* H interstitial near the amorphous ZrO$_2$/amorphous Al$_2$O$_3$ interface, host a-ZrO$_2$, depth from interface 2: 1.9 Å, bonded neighbors: 1 O at q = +1, 2 Zr at q = -1: r²SCAN (remark: one site in one model; the glass itself may hold the carrier; the same calculation in HSE06 missed its lab check) E(+1/-1) − E$_V$, with E$_V$ of amorphous ZrO$_2$ 3.16 eV